| Crystal | Symmetry | System | Method | Remark | Result |
|---|---|---|---|---|---|
| monoclinic Li2Al2Se3Te | C2 | - | r2SCAN+D3(BJ) | - | computed energy gap 3.14 eV |
| TaPdGe | P-6m2 | - | GGA-PBEsol | - | minimum optical phonon frequency ω_min at the Γ point (imaginary modes negative) 81.06 1/cm; ab-plane electron-phonon resistivity at 300 K 48.47 uOhm cm; c-axis electron-phonon resistivity at 300 K 47.02 uOhm cm; electron-phonon coupling strength λ 0.723; electronic mean free path at T = 300 K 2.898 nm |
| hexagonal Nb4Li3 | P6/mmm | - | MACE-MPA-0 (machine-learned potential) | doubtful: the cell is unstable against strain in DFT | bulk elastic modulus 82 GPa |
| tetragonal PbPO2Br | I4mm | - | r2SCAN meta-GGA | - | volume per atom 17.6 Å^3/atom |
| Al2PAs | R-3m | - | r2SCAN meta-GGA | without LO-TO splitting | highest-frequency Γ mode without LO–TO splitting 358 1/cm |
| trigonal In2Ga2STe3 | P3m1 | - | r2SCAN+D3(BJ) | - | hole effective mass mh* harmonically averaged over directions 0.224 mₑ |
| CrPdNi4 | F-43m | - | r2SCAN meta-GGA | not the ground state | minimum optical phonon frequency ω_min at the Γ point (imaginary modes negative) 39.29 1/cm |
| L21 Fe2MnGa | Fm-3m | - | rMS-RPBEl | not the ground state; doubtful | volume per atom 11.8 Å^3/atom |
| Bi12SnO20 | I23 | - | MACE-MPA-0 (machine-learned potential) | - | bulk elastic modulus 44 GPa |
| monoclinic Ga4NPAs2 | Pm | - | MACE-MPA-0 (machine-learned potential) | without LO-TO splitting | highest-frequency Γ mode without LO–TO splitting 409 1/cm |
| monoclinic AlNbO4 | C2/m | +2% isotropic strain within the (001) plane | PET-MAD-S 1.6+D3(BJ) (machine-learned potential) | - | energy relative to the unstrained structure 10.89 meV per atom; ⟨σ∥⟩ (tension positive) 7.198 GPa |
| SrAu2Ga | R-3m | - | r2SCAN meta-GGA | without LO-TO splitting | highest-frequency Γ mode without LO–TO splitting 164 1/cm |
| Sn2SiGe3 | Imm2 | - | SevenNet-l3i5 (machine-learned potential) | without LO-TO splitting | highest-frequency Γ mode without LO–TO splitting 317 1/cm |
| monoclinic Cu4Hg2SiGeS8 | Pm | - | HISS | - | volume per atom 19.6 Å^3/atom |
| RbNa2TaSe4 | I-42m | - | AM05 | - | volume per atom 32.1 Å^3/atom |
| orthorhombic NbGa | Cmcm | -0.5% isotropic strain within the (010) plane | HSE06 hybrid DFT | - | volume per atom 16.3 Å^3/atom |
| TiAuSi2 | P4/mmm | - | SevenNet-0 (machine-learned potential) | doubtful: it relaxed to a cell whose proportions differ from the given one's by over 8% | ΔEf -0.29 eV atom⁻¹ |
| trigonal Cs2Y2S3Te | P3m1 | - | MACE-MPA-0 (machine-learned potential) | - | volume per atom 31.8 Å^3/atom |
| tetragonal Cr5NiPt2N2 | I4/mmm | - | rev-vdW-DF2 | doubtful: it includes the strain energy of another functional's geometry | ΔEf -0.32 eV atom⁻¹ |
| ZnH4O2BrCl | Cm | - | AFQMC | - | atomization energy per atom 3.236 eV atom⁻¹ |
| TiSiO4 | I41/a | on the lattice of ZrSiO4 | HSE06 hybrid DFT | - | computed Eg (direct) 3.881 eV |
| tetragonal MgCu2GeTe4 | I-42m | 6 GPa | HISS | - | computed Eg (direct) 1.622 eV |
| rhombohedral Ca2Pd3Si | R-3m | +2% isotropic strain within the (11-20) plane | GGA-PBEsol | - | minimum optical phonon frequency ω_min at the Γ point (imaginary modes negative) 82.98 1/cm |
| tetragonal Sr3AsClBr2 | P4/mmm | - | r2SCAN meta-GGA | - | lattice parameter a 6.165 Å; unit-cell parameter c 6.272 Å; crystal density 3.712 g/cm³; nearest-neighbor distance averaged over all atoms 3.083 Å |